ZrFe6P4 (P-6m2) | HSE06 hybrid DFT | DOS within ~0.4 eV of EF: 0.290 states/eV per atom